Calculations on AgZn2Al (I-4m2) with HSE06 hybrid DFT yield a formation energy of 0.03 eV/atom.

Calculations on TaFeAuAl (F-43m) with r2SCAN meta-GGA (remark: not the ground state) yield a formation energy of -0.07 eV/atom.

Calculations on InGa3Sb2 (P-3m1) with DFT (PBEsol) yield a formation energy of 0.03 eV/atom.

With HSE06 hybrid DFT, we obtain for Al1 Bi1 Cd2 O6 (R3, No. 146) a formation energy of -1.48 eV/atom.

With LAK, we obtain for Na2CdGeTe2Se2 (C2) (remark: doubtful: it includes the strain energy of another functional's geometry) a formation energy of -0.67 eV/atom.

With optB86b-vdW, we obtain for Ga1 La1 O1 Se2 (Aem2, No. 39) (remark: doubtful: it includes the strain energy of another functional's geometry) a formation energy of -1.91 eV/atom.

With r2SCAN meta-GGA, we obtain for Nb1 Ta5 (P4/mmm, No. 123) a formation energy of 0.00 eV/atom.

With rVV10, we obtain for AuAlSe2 (P-4m2) a formation energy of -0.26 eV/atom.

Calculations on Cu1 In2 P1 S2 (I$\bar{4}$m2, No. 119) with PET-OMat-S (machine-learned potential) yield a formation energy of -0.40 eV/atom.

Calculations on C6 Hf3 Nb1 Ta2 (P$\bar{3}$m1, No. 164) with rSCAN yield a formation energy of -1.00 eV/atom.

Calculations on Zn3Si2GeP6 (C2) with PET-MAD-S 1.6+D3(BJ) (machine-learned potential) yield a formation energy of -0.33 eV/atom.

Calculations on Bi2 F1 O4 Sc1 (C2/m, No. 12) with SevenNet-l3i5 (machine-learned potential) yield a formation energy of -2.12 eV/atom.

Calculations on Ga1 Pd5 Zr1 (P4/mmm, No. 123) with r2SCAN+SOC yield a formation energy of -0.76 eV/atom.

Calculations on TiTeS (Cm) with rVV10 yield a formation energy of -0.94 eV/atom.

With optB88-vdW, we obtain for C2 Ga1 Nb4 P1 (P$\bar{6}$m2, No. 187) a formation energy of -0.73 eV/atom.

With r2SCAN meta-GGA, we obtain for Zr2As (P-62m) a formation energy of -1.02 eV/atom.

Calculations on YScPt4Al2 (P-6m2) with HSE06 hybrid DFT (remark: doubtful: it includes the strain energy of another functional's geometry) yield a formation energy of -1.34 eV/atom.

With SCAN+rVV10, we obtain for B6 Nb2 Ti1 (R$\bar{3}$m, No. 166) a formation energy of -0.87 eV/atom.

Calculations on Sn1 Ti1 Zr1 (P4/nmm, No. 129) with PET-MAD-S 1.6 (machine-learned potential) yield a formation energy of -0.52 eV/atom.

With DFT (PBEsol), we obtain for Bi1 La1 O6 Sc2 (Cc, No. 9) a formation energy of -3.00 eV/atom.

With rev-vdW-DF2, we obtain for Ni1 Pt1 Si2 (Pmc2$_1$, No. 26) a formation energy of -0.57 eV/atom.

Calculations on Ge1 Mo1 Si1 Ti1 (Pmm2, No. 25) with PET-OMAD-S (machine-learned potential) yield a formation energy of -0.37 eV/atom.

Calculations on Al1 Bi1 O6 Sr2 (I4/m, No. 87) with SCAN (remark: doubtful: it includes the strain energy of another functional's geometry) yield a formation energy of -2.51 eV/atom.

With DFT (PBEsol), we obtain for I1 In1 O6 Sr1 (P312, No. 149) a formation energy of -1.48 eV/atom.

With PET-OMat-S (machine-learned potential), we obtain for C1 Hf2 N2 V2 (Imm2, No. 44) a formation energy of -1.03 eV/atom.

With DFT (PBEsol), we obtain for ordered PtSi$_{0.75}$Ge$_{0.25}$ (R3m, No. 160) a formation energy of -0.53 eV/atom.

With HSE06 hybrid DFT, we obtain for ordered Cd$_{0.5}$Zn$_{0.5}$Te (P3m1, No. 156) (remark: doubtful: it includes the strain energy of another functional's geometry) a formation energy of -0.58 eV/atom.

Calculations on Br3 Cl1 In2 Se1 (Fmm2, No. 42) with MACE-MPA-0 (machine-learned potential) yield a formation energy of -0.61 eV/atom.

With MACE-MPA-0 (machine-learned potential), we obtain for Sr4PbTe5 (I4/m) a formation energy of -1.50 eV/atom.

Calculations on Na2MgC2O6 (R-3m) with DFT (PBEsol) yield a formation energy of -1.95 eV/atom.

Calculations on Mo1 Si1 Zr1 (Pnma, No. 62) with DFT (PBEsol) yield a formation energy of -0.78 eV/atom.

With RPA@PBEsol, we obtain for Cu3 Ta1 (Pm$\bar{3}$m, No. 221) (remark: doubtful: it includes the strain energy of another functional's geometry) a formation energy of 0.35 eV/atom.